Crystal  Symmetry  System  Method  Average nearest-neighbour interatomic distance [Å]  Average distance from the Ba site to its 4 nearest neighbors [Å]
TiZrBa2O6  P4mm, #99  same cell size and shape as Pb2ZrTiO6  PBE  2.122  2.822